Simulation summary

Task: estimate the r2SCAN result for ZrRuCu (space group Cmcm, no. 63).
Answer: magnetic moment 0.00 Bohr magnetons per atom

Q: What does Boltzmann equation in the hybrid HSE06 give for Lu2UO6 (space group Immm, no. 71) (temperature: 300)?
A: The average lattice thermal conductivity at 300 K from the Boltzmann transport equation (HSE06) is 6.58 W/m·K, the lowest directional lattice thermal conductivity at 300 K from the Boltzmann transport equation with HSE06 is 6.23 W/m·K, the ratio of maximum to minimum directional lattice thermal conductivity at 300 K from the Boltzmann transport equation with HSE06 is 1.12, the mean ratio of phonon linewidth to phonon frequency at 300 K from the Boltzmann equation with HSE06 force constants is 3.90 % and the relative weight of the Wigner coherence term in κ_lat at 300 K (BTE with the HSE06 hybrid functional) is 12.00 %.

Q: What does r2SCAN give for Y3Sc2Ge3 (space group P6_3/mcm, no. 193)?
A: The calculated density is 5.19 g/cc, the energy relative to competing phases is 2 meV per atom, the cohesive energy of the solid is 4.93 eV/atom and the density of states at the Fermi energy is 0.48 per eV per atom.

Task: estimate the r2SCAN result for TlScS2 (space group P6_3/mmc, no. 194).
Answer: calculated density 5.61 g/cc, energy relative to competing phases -20 meV per atom and cohesive energy of the solid 4.60 eV/atom

Q: What does optB86b-vdW give for 2H-niobium diselenide?
A: The magnetic moment is 0.00 Bohr magnetons per atom.

Task: estimate the r2SCAN result for LiNd2S3 (space group C2/m, no. 12).
Answer: V/N 22.8 Å³/atom

Q: What does r2SCAN give for YCu4P3 (space group P4/nmm, no. 129)?
A: The shear modulus is 47 GPa and the modulus of elasticity is 125 GPa.

Task: estimate the r2SCAN result for Ta4Ni2N (space group Fd-3m, no. 227).
Answer: magnetic moment 0.00 Bohr magnetons per atom

Task: estimate the r2SCAN+rVV10, with independent particles result for FeSi-type manganese monosilicide.
Answer: extinction coefficient k of the film at 248 nm 1.73 and film refractive index at 248 nm 2.92

Task: estimate the r2SCAN result for Bi2MgSnO6 (space group R3, no. 146) (gap: HSE06, wavelength: 589, thickness: 500).
Answer: computed EP at the smallest direct gap 1.80 eV

Task: estimate the PBEsol result for La3TiO (space group Pm-3m).
Answer: shear modulus 35 GPa and modulus of elasticity 90 GPa

Q: What does HSE06 give for Ca2HfO4 (space group Pbam, no. 55)?
A: The computed VBM–CBM gap is 5.47 eV.

Task: estimate the r2SCAN result for Pd5AgP (space group P4/mmm, no. 123).
Answer: computed VBM–CBM gap 0.00 eV

Q: What does HSE06 give for InGeSe (space group R-3m)?
A: The computed VBM–CBM gap is 0.69 eV.

Q: What does r2SCAN+rVV10 give for the (101) surface of ordered ZnTe0.2Se0.8 (space group I-4m2, no. 119)?
A: The surface energy γ is 0.59 J/m^2.

Task: estimate the r2SCAN result for Nd3Co2B2N3 (space group I4/mmm, no. 139).
Answer: r2SCAN plasma frequency 2.66 eV, r2SCAN square-wire resistivity ρ (w = 8 nm, T = 300 K) 70.2 micro-ohm cm, phonon-limited electrical resistivity at 77 K from the Ziman formula 4.35 micro-ohm cm, Drude momentum relaxation time at T = 300 K calculated with r²SCAN 16.4 fs, temperature coefficient of resistivity (TCR) due to electron-phonon scattering at 300 K, calculated with r2SCAN 0.434 % per K and r2SCAN electrical resistivity anisotropy ratio (max/min) 1.42